Simulation summary

compound & case & method & remark & result \\
\hline
H/Si$_{0.5}$Ge$_{0.5}$(100)-(2×1) at a coverage of one H on each dimer atom & etch step (*Ge)(*GeH)(*Si)Si(OH) + H2O(g) → (*Ge)(*Si)Si(OH)2 + *GeH2 (H2O breaking the Si-Ge dimer bond), Si site with initial bond lengths Si–O 1.66 Å, Si–Si 2.36 Å, Si–Ge 2.40 and 2.46 Å, cleavage of the 2.46 Å bond, 1.22 nm² surface cell & r2SCAN+rVV10 & not checked against measurements; one random arrangement of the alloy & adsorption energy before reaction (negative if bound) -0.48 eV; reaction energy (from the separated reactants to the product) -1.06 eV \\
amorphous SiO$_2$ with 4.1×10¹⁴ OH/cm² & reaction [C2H3O2]* + Ru(dmbd)(CO)3 → [C2H3O2]Ru(dmbd)(CO)2* + CO (Ru(dmbd)(CO)3 = tricarbonyl(2,3-dimethylbutadiene)ruthenium) at a full inhibitor layer of acetic acid (bound by AcOH + OH* → C2H3O2* + H2O; 3.4 per nm²), less one molecule per cell,, A = 1.45 nm², P = 10 Pa & transition-state theory on rev-vdW-DF2//r2SCAN+rVV10 & not checked against measurements; an unconfirmed saddle; one patch of a glass that a learned potential made; the slab has a lower form; with estimated vibrations & log10 of the net rate per site in s⁻¹, ignoring competing reactions (150 °C) -14.1; log10 of the net rate per site in s⁻¹, ignoring competing reactions (250 °C) -11.5; log10 of the net rate per site in s⁻¹, ignoring competing reactions (350 °C) -9.8 \\